monoclinic SbO2F [P21/c, No. 14] by r2SCAN meta-GGA => enthalpy of formation -1.73 eV/atom
orthorhombic Ba2Mg3O5 [Cmc21, No. 36] by r2SCAN+rVV10 => enthalpy of formation -2.90 eV/atom
cubic Li2CuAs [F-43m, No. 216] by r2SCAN meta-GGA => enthalpy of formation -0.55 eV/atom
rhombohedral Sb4As2Te3 [R-3m, No. 166] by r2SCAN+D4 => enthalpy of formation -0.02 eV/atom
orthorhombic MnFeRu2 [Ama2, No. 40] by DFT (PBEsol) => enthalpy of formation 0.03 eV/atom
orthorhombic YCr [Pbcm, No. 57] by r2SCAN meta-GGA => enthalpy of formation 0.09 eV/atom
monoclinic CuSc2O3(TeO3) [P21/c, No. 14] by r2SCAN meta-GGA => enthalpy of formation -2.35 eV/atom
tetragonal Mn3TiN3 [P4/nmm, No. 129] by r2SCAN meta-GGA => enthalpy of formation -0.92 eV/atom
triclinic Ba3LaMo3O12 [P-1, No. 2] by r2SCAN+U => enthalpy of formation -2.78 eV/atom
rhombohedral Ac2FeAlO6 [R32, No. 155] by r2SCAN+U => enthalpy of formation -3.26 eV/atom
orthorhombic CrHfO5 [C2221, No. 20] by r2SCAN+rVV10 => enthalpy of formation -2.61 eV/atom
cubic Cr4CH3 [Pm-3m, No. 221] by OFR2 => enthalpy of formation -0.08 eV/atom
monoclinic AlTiS3 [P2/c, No. 13] by r2SCAN+rVV10 => enthalpy of formation -1.38 eV/atom
monoclinic NbSe [P21/m, No. 11] by r2SCAN+rVV10 => enthalpy of formation -0.85 eV/atom
monoclinic SrMn3O4 [Cc, No. 9] by r2SCAN+U => enthalpy of formation -2.14 eV/atom
C2NF3 [R3m] by HSE06+D3 => enthalpy of formation -0.90 eV/atom